At the DFT (r2SCAN) level, Ti₃MnC (P4/nmm) shows a formation energy of -0.34 eV atom⁻¹.